Crystal; Symmetry; System; Method; Remark; γ_surf [J/m^2]
YPt2Si (100) surface; Pnma, #62; 7.3 Å film; HSE06; doubtful: it includes the strain energy of another functional's geometry; 1.92
RhTeS2 (11-20) surface; R-3m, #166; 8.8 Å film; r2SCAN; -; 0.65
RuZn4 (110) surface; I4/m, #87; 8.8 Å film; HSE06; doubtful: it includes the strain energy of another functional's geometry; 0.97
Sc3GeS2 (11-20) surface; P-3m1, #164; 7.4 Å film; r2SCAN+SOC; doubtful: it includes the strain energy of another functional's geometry; 1.30
MnCoGa (110) surface; I4mm, #107; 10.4 Å film; r2SCAN; -; 1.56
RbK5P2 (11-20) surface; P3m1, #156; 5.7 Å film; vdW-DF-cx; doubtful: it includes the strain energy of another functional's geometry; 0.30
Pd2Al (001) surface; Pnma, #62; 15.6 Å film; r2SCAN+rVV10; -; 2.08
CaZrP (100) surface; P4/nmm, #129; 10.3 Å film; PET-OMAD-S (machine-learned potential); -; 1.16
YGeS (101) surface; P4/nmm, #129; 10.3 Å film; rMS-RPBEl; doubtful: it includes the strain energy of another functional's geometry; 0.76
BaAuGa2; Cmcm; (001) surface, 14.4 Å film; WC; doubtful: it includes the strain energy of another functional's geometry; 0.88
Ba4AgGe (001) surface; C2/c, #15; 12.3 Å film; r2SCAN+SOC; doubtful: it includes the strain energy of another functional's geometry; 0.43
PtPd2Ge4 (11-20) surface; R-3m, #166; 9.8 Å film; PET-MAD-S 1.6 (machine-learned potential); -; 1.02